Calculated properties

- orthorhombic Ag₂TeSe₄ (Pbam), As substituting for Se (2-fold site), 1 in 16: mBEEF (remark: doubtful: the cells may differ in a second way, such as a distortion that only some of them made, so their differences needn't come from the stated change) density of states within about 0.4 eV of the Fermi energy 0.392 states/eV per atom
- cubic Rb₂KNiF₆ (Fm-3m), Ba substituting for Rb, 1 in 8: PBEsol density of states within about 0.4 eV of the Fermi energy 0.334 states/eV per atom, spin polarisation near the Fermi level 64.89 %, total spin magnetic moment of the cell 5 μB, max. atomic spin moment ms 0.999 μB
- La2ScTe2S2 (I4/mmm), neutral N interstitial, 35-atom cell: PBEsol density of states within about 0.4 eV of the Fermi energy 0.399 states/eV per atom
- trigonal NbWS₃Se (P3m1), P substituting for Se (site 1 of 2), 12.5% P: r²SCAN+rVV10 (remark: doubtful: the cells may differ in a second way, such as a distortion that only some of them made, so their differences needn't come from the stated change) density of states within about 0.4 eV of the Fermi energy 0.433 states/eV per atom
- hexagonal ZrAgCu (P-6m2), Nb substituting for Zr, 1 in 12: HSE06 density of states within about 0.4 eV of the Fermi energy 0.500 states/eV per atom
- orthorhombic IrAg₂NiAl₄ (Fmm2): SCAN+rVV10 density of states within about 0.4 eV of the Fermi energy 0.270 states/eV per atom
- cubic Au₃Cu (Pm-3m): r²SCAN+rVV10 density of states within about 0.4 eV of the Fermi energy 0.281 states/eV per atom
- orthorhombic Pd₈Ga₂Ge (Immm), neutral Pd vacancy (next to 2 Ga, 2 Ge and 7 Pd), 33-atom cell: HSE06 density of states within about 0.4 eV of the Fermi energy 0.278 states/eV per atom
- tetragonal ScTiPd₆ (P4/mmm), Co substituting for Pd (next to 8 Pd and 4 Ti), 1 in 24: r2SCAN (remark: doubtful) density of states within about 0.4 eV of the Fermi energy 0.365 states/eV per atom, total spin magnetic moment of the cell 2.251 μB
- trigonal CsNaCd₂Sb₂ (P-3m1): r²SCAN+SOC density of states within about 0.4 eV of the Fermi energy 0.074 states/eV per atom
- trigonal Nb₃WCr₈ (P3m1), vanadium substituting for Nb (next to 12 Cr, 3 Nb and 1 W), 1 in 9: HISS (remark: doubtful: the cells may differ in a second way, such as a distortion that only some of them made, so their differences needn't come from the stated change) density of states within about 0.4 eV of the Fermi energy 0.574 states/eV per atom
- MgHf2C (P63/mmc): optB88-vdW density of states within about 0.4 eV of the Fermi energy 0.656 states/eV per atom
- tetragonal Ti₃Ag₄ (I4/mmm): PBEsol density of states within about 0.4 eV of the Fermi energy 0.659 states/eV per atom, spin polarisation near the Fermi level 8.02 %, max. atomic spin moment ms 0.497 μB
- hexagonal Mo₂Rh₃Co₃ (P-6m2), Cu substituting for Co, 1 in 9: HSE06 density of states within about 0.4 eV of the Fermi energy 0.429 states/eV per atom, spin polarisation near the Fermi level 3.66 %, total spin magnetic moment of the cell 13.23 μB, max. atomic spin moment ms 2.141 μB
- A15 Nb3Al (Pm-3n), Ru substituting for Nb, 1 in 24: r²SCAN+SOC density of states within about 0.4 eV of the Fermi energy 1.094 states/eV per atom
- monoclinic Pd₃Bi₂S₂ (C2/m): PBEsol density of states within about 0.4 eV of the Fermi energy 0.337 states/eV per atom